compound, space group, method, gap slope with pressure [meV/GPa], theoretical gap slope with log volume [eV], theoretical least direct gap slope with log volume [eV], log moment slope with log volume, hydrostatic bulk modulus [GPa]
Co3O8Zn2, "P6_3mc, No. 186", r2SCAN+U, -12.1, 2.11, 1.77, 0.76, 175